DFT results

At the r2SCAN level, Sc$_2$CoCuSn$_2$ in P3m1, no. 156 shows a shear modulus of 55 GPa and a Young's modulus of 136 GPa.

At the r2SCAN+rVV10 level, BaCdAsF in P4/nmm, no. 129 shows a shear modulus of 29 GPa and a Young's modulus of 74 GPa.

At the r2SCAN level, Cu$_{13}$Ag$_7$ in P1, no. 1 shows a shear modulus of 33 GPa and a Young's modulus of 91 GPa.

At the r2SCAN level, Hf4CN3 in R-3m shows a shear modulus of 182 GPa and a Young's modulus of 445 GPa.

According to r2SCAN, Y4PuSe5 in Immm has a shear modulus of 39 GPa and a Young's modulus of 100 GPa.

According to r2SCAN, Ti$_6$AlSn in P$\bar{6}$m2, no. 187 has a shear modulus of 39 GPa and a Young's modulus of 106 GPa.

At the r2SCAN level, luzonite Ga3AlAs4 in P-43m shows a shear modulus of 47 GPa and a Young's modulus of 116 GPa.

According to r2SCAN, ZnAlAsSe in R3m, no. 160 has a shear modulus of 38 GPa and a Young's modulus of 95 GPa.

At the r2SCAN level, Bi$_2$GeO$_5$ in Cmc2$_1$, no. 36 shows a shear modulus of 45 GPa and a Young's modulus of 110 GPa.

According to r2SCAN, rock-salt ThC has a shear modulus of 78 GPa and a Young's modulus of 198 GPa.

According to r2SCAN, Cd$_4$Te$_2$SeS in I$\bar{4}$2m, no. 121 has a shear modulus of 15 GPa and a Young's modulus of 40 GPa.

At the PBEsol level, Cr$_2$B in Fddd, no. 70 shows a shear modulus of 198 GPa and a Young's modulus of 492 GPa.